GGA-PBEsol predicts that intermetallic MgSn2 (#12) has a minimum distance between any two atoms of 2.997 angstrom.
HSE06 hybrid DFT gives CuIrS2 (copper iridium sulfide) (#10) a minimum distance between any two atoms of 2.194 angstrom.
HSE06 hybrid DFT gives Mg2Sn2GeO8 (#12) a minimum distance between any two atoms of 1.865 angstrom.
r2SCAN meta-GGA gives CdHg2Se3 (cadmium mercury selenide) (#9) a minimum distance between any two atoms of 2.655 angstrom.
r2SCAN meta-GGA predicts that Ti3VC2N2 (Cm) has a minimum distance between any two atoms of 2.044 angstrom.
r2SCAN meta-GGA gives intermetallic SrZn2Sn2 (#11) a minimum distance between any two atoms of 2.623 angstrom.
GGA-PBEsol predicts that Tl6SePo2 (C2/m) has a minimum distance between any two atoms of 2.990 angstrom.
HSE06 hybrid DFT predicts that monoclinic HfO2 (P21/c) has a minimum distance between any two atoms of 2.042 angstrom.
HSE06 hybrid DFT gives calcium pyrotantalate (Ca2Ta2O7) (#12) a minimum distance between any two atoms of 1.833 angstrom.
GGA-PBEsol gives CuVO3 (copper vanadium oxide) (#8) a minimum distance between any two atoms of 1.644 angstrom.
r2SCAN meta-GGA gives Rb5Cl4I (#12) a minimum distance between any two atoms of 3.276 angstrom.
r2SCAN meta-GGA predicts that FrPbSb (francium lead antimonide) (#12) has a minimum distance between any two atoms of 3.032 angstrom.